Calculated properties

non-crystalline In–Ga–Zn oxide with [In]:[Ga]:[Zn] = 1:1:4, O atom (of a hydroxyl; neighbours Zn at 2.07 Å (which has 4 O), In at 2.22 Å (5 O); H at 0.998 Å; 1.0 Å from the defect) at interstitial H (charge +1; as a hydroxyl; nearest metals Zn at 2.5 Å, In at 2.6 Å, Ga at 2.7 Å, In at 2.8 Å and Zn at 2.9 Å), spectral broadening 1 eV, measured ZnO peak used as the energy calibration standard by r2SCAN with half a core hole (remark: such values missed their lab check; a learned potential made the glass) → onset of the O K-edge absorption (where the cross-section reaches 0.25 Mb) 532.22 eV, centroid of the O K-edge absorption (over 528 to 548 eV) 539.82 eV, peak energy of the O K-edge absorption (1st of 2 peaks) 534.9 eV, peak energy of the O K-edge absorption (2nd of 2 peaks) 541.1 eV
gaseous Ti(SiH3)Cl2, name: dichloro(silyl)titanium by ωB97M-V//ωB97X-D3(BJ) (remark: not checked against measurements) → adiabatic electron affinity 2.35 eV
the aqueous cleavage of the Ge-O bond of GeCl2(OH)-OGeH3 (a cluster model of GeO2) by acid hydrolysis with H3O⁺, 3 further explicit waters, etchant at 1 mol/L, associative path by ωB97M-V/SMD//B3LYP-D4 (remark: this method missed its lab check) → gas-phase electronic part of the Gibbs energy barrier at 25 °C -20.0 kJ/mol, continuum solvation part of the Gibbs energy barrier at 25 °C 1.6 kJ/mol, zero-point part of the Gibbs energy barrier at 25 °C 14.8 kJ/mol, thermal enthalpy part of the Gibbs energy barrier at 25 °C -6.0 kJ/mol, entropic (-TΔS) part of the Gibbs energy barrier at 25 °C 67.5 kJ/mol
gas-phase ion-pair formation e⁻ + Rh(OMe)2 → Rh(OMe)⁺ (rearranged) + OCH3⁻ + e⁻ by B2GP-PLYP-D3(BJ)//ωB97X-D3(BJ) (remark: not checked against measurements) → thermochemical threshold energy at 0 K 8.58 eV